rev-vdW-DF2//r2SCAN+rVV10 predicts that the reaction BuPO3H2* → BuPO3H2 at a full inhibitor layer of butylphosphonic acid (bound by BuPO3H2 + OH* → PC4H10O3* + H2O; 3.4 per nm²) on amorphous TiO2 film surface with an areal OH density of 4.1/nm² (1.46 nm² cell) (remark: r2SCAN+rVV10 missed its lab check on layers' densities and losses; from a constrained structure, not a true saddle; one patch of a glass that a learned potential made) has an activation barrier of 0.04 eV.
HSE06-D3(BJ)//r2SCAN+rVV10 predicts that the etch step (*O)3SiF + CF4(g) → (*O)2SiF2 + *OCF3 (CF4 breaking the Si-O back bond) on F/α-cristobalite SiO2(101) at a coverage of 4.9 nm⁻² (1.63 nm² cell) (remark: r2SCAN+rVV10 missed its lab check on barriers) has an activation barrier (from the adsorbed state) of 3.70 eV, a transition-state energy (relative to the separated reactants) of 3.56 eV, a reverse barrier of 2.92 eV and an overall barrier (largest rise from any state to a later one) of 3.70 eV.
HSE06-D3(BJ)//r2SCAN+rVV10 with a ωB97M-V cluster correction gives the etch step (*N)SiF3 + HCl(g) → *NH + SiClF3(g) (HCl breaking the last Si-N back bond; once the site has reacted with 2 HF) on β-Si3N4(0001) with surface group densities of 6.0 nm⁻² for OH and 6.0 nm⁻² for NH (1.50 nm² cell) (remark: r2SCAN+rVV10 missed its lab check on barriers; the reference surface relaxed to a lower form; the surface is metastable, as it has a lower form) an activation barrier (from the adsorbed state) of 1.20 eV, a transition-state energy (relative to the separated reactants) of 0.77 eV and a reverse barrier (from the adsorbed products) of 1.24 eV.
r2SCAN+rVV10 predicts that the reaction O-MoO2Cl* + H2O → O-MoO2(OH)* + HCl (co-reactant's ligand exchange; following O-H* + MoO2Cl2 → O-MoO2Cl* + HCl; the grafted Mo is bonded to two O of the surface) on hydroxylated m-HfO2(-111), OH_t = 2.3 nm⁻² and OH_br = 2.3 nm⁻² (t = terminal, br = bridging) (1.31 nm² cell) (remark: this method missed its lab check on barriers; a higher saddle may lie on the way; the barrier may be largely the molecule's release from another site) has an activation barrier (from the adsorbed state) of 1.77 eV, a transition-state energy (relative to the separated reactants) of 0.30 eV and a reverse barrier (from the adsorbed products) of 0.30 eV.
HSE06-D3(BJ)//r2SCAN+rVV10 gives the reaction PH2* + H* → PH* + H2(g) (elimination from an adsorbed fragment; the group's H leaves with the other site's H) at the two atoms of one dimer (Ge-PH2 and Ge-H) on otherwise H-saturated Si(001)(2×1) (2.36 nm² cell) (remark: not checked against measurements; a spin crossing wasn't calculated) an activation barrier of 2.19 eV and an overall barrier (largest rise from any state to a later one, desorption included) of 2.19 eV.
rev-vdW-DF2//r2SCAN+rVV10 predicts that the reaction O-H* + In(acac)3 → O-In(acac)2* + Hacac (first ligand exchange) on amorphous InGaZnO4 with 6.9 OH per nm² (1.16 nm² cell) (remark: r2SCAN+rVV10 missed its lab check on barriers; crowded by its periodic images; one patch of a glass that a learned potential made) has an activation barrier (from the adsorbed state) of 0.62 eV, a transition-state energy (relative to the separated reactants) of -0.97 eV and a reverse barrier (from the adsorbed products) of 0.03 eV.
HSE06-D3(BJ)//r2SCAN+rVV10 predicts that the reaction EtSH → SEt* + H* (by S-H scission; EtSH = ethanethiol) on amorphous Al2O3 film surface with an areal OH density of 7.2/nm² (1.11 nm² cell) (remark: r2SCAN+rVV10 missed its lab check on barriers; one patch of a glass that a learned potential made; the slab has a lower form) has an activation barrier (from the adsorbed state) of 0.64 eV and a transition-state energy (relative to the separated reactants) of -0.25 eV.
r2SCAN+rVV10 gives the reaction N2H4 → NHNH2* + H* (dissociative adsorption) on W(110) surface, no adsorbates or surface termination groups (1.13 nm² cell) (remark: this method missed its lab check on barriers) an activation barrier (from the adsorbed state) of 0.60 eV, a transition-state energy (relative to the separated reactants) of -1.44 eV and a reverse barrier of 2.04 eV.
rev-vdW-DF2//r2SCAN+rVV10 predicts that the reaction PhSH → SPh* + H* (by S-H scission; PhSH = benzenethiol) on bare (0001) face of ruthenium (1.01 nm² cell) (remark: r2SCAN+rVV10 missed its lab check on barriers; the saddle may be that of another motion) has an activation barrier (from the adsorbed state) of 0.16 eV and a transition-state energy (relative to the separated reactants) of -3.00 eV.
HSE06-D3(BJ)//r2SCAN+rVV10 predicts that the reaction Cl* + H* → HCl(g) (recombinative desorption) at an adatom and the nearest rest atom (Si-Cl and Si-H) on otherwise clean Si(111)-(2×2) with adatoms (1.54 nm² cell) (remark: r2SCAN+rVV10 missed its lab check on barriers; no saddle was found) has an activation barrier of 2.73 eV.
HSE06-D3(BJ)//r2SCAN+rVV10 predicts that the reaction O-H* + Ru(cymene)(chd) → O-Ru(cymene)(chd·H)* (Ru(cymene)(chd) = (1,3-cyclohexadiene)(p-cymene)ruthenium) on OH-covered Cu2O(100) (5.6 bridging OH per nm²), a model for native Cu oxide (1.43 nm² cell) (remark: r2SCAN+rVV10 missed its lab check on barriers; a lower path may exist; crowded by its periodic images) has an activation barrier (from the adsorbed state) of 1.68 eV.
RPBE//r2SCAN+rVV10 predicts that the reaction H* + H* → H2(g) (recombinative desorption) at two bonded surface atoms (Ga-H and P-H) on otherwise adsorbate-free In0.5Ga0.5P(110) surface (1.36 nm² cell) (remark: r2SCAN+rVV10 missed its lab check on barriers; a higher saddle may lie on the way; one random arrangement of the alloy) has an activation barrier of 1.52 eV and a reverse barrier (from the adsorbed products) of 1.38 eV.
rev-vdW-DF2//r2SCAN+rVV10 predicts that the reaction Ru(dmpd)2 → C14H21Ru* + H* (by C-H scission; Ru(dmpd)2 = bis(2,4-dimethylpentadienyl)ruthenium) on a-WO3 surface (4.1 OH nm⁻²) representing the native oxide of tungsten (1.46 nm² cell) (remark: r2SCAN+rVV10 missed its lab check on barriers; a higher saddle may lie on the way; an unconfirmed saddle; one patch of a glass that a learned potential made) has an activation barrier (from the adsorbed state) of 1.94 eV and a transition-state energy (relative to the separated reactants) of 0.91 eV.
rev-vdW-DF2//r2SCAN+rVV10 predicts that the reaction C2H3O2* + H2O → AcOH + OH* at a full inhibitor layer of acetic acid (bound by AcOH + OH* → C2H3O2* + H2O; 4.5 per nm²) on hydroxylated monoclinic ZrO2(-111) with 4.5 bridging OH nm⁻² (1.33 nm² cell) (remark: r2SCAN+rVV10 missed its lab check on layers' densities and losses; a higher saddle may lie on the way; the saddle may be that of another motion) has an activation barrier (from the adsorbed state) of 1.36 eV and a transition-state energy (relative to the separated reactants) of 0.27 eV.
HSE06-D3(BJ)//r2SCAN+rVV10 with a ωB97M-V cluster correction gives the reaction SiCl4(g) → SiCl3* + Cl* (dissociative adsorption) at the two atoms of one dimer (bare Ge and bare Ge) on otherwise H-covered Ge(001)-2×1 (2.56 nm² cell) (remark: r2SCAN+rVV10 missed its lab check on barriers) an activation barrier (from the adsorbed state) of 0.61 eV, a transition-state energy (relative to the separated reactants) of 0.02 eV, a reverse barrier of 1.96 eV and an overall barrier (largest rise from any state to a later one) of 0.61 eV.
r2SCAN+rVV10 gives the etch step HF(g) → F (on 1 In) + H (on 1 As) (HF splitting its H-F bond, starting over In and As) on bare In0.5Ga0.5As(110) (1.46 nm² cell) (remark: not checked against measurements; the alloy is an ordered stand-in) an activation barrier (from the adsorbed state) of 0.36 eV, a transition-state energy (relative to the separated reactants) of -0.28 eV and a reverse barrier of 0.26 eV.